Task: estimate the r²SCAN+rVV10 result for CF2 adsorbed on GaN(10-10), with one NH2 on each top Ga and one H on each top N (coverage 1.01 per nm², intact) (remark: at best metastable, as a reacted form is lower in r2SCAN+rVV10).
Answer: shortest bond from adsorbate C to surface N 1.50 Å, shortest hydrogen bond (N-H···F, from the surface's H to the acceptor) 1.89 Å and largest change in C-F bond length on adsorption 0.129 Å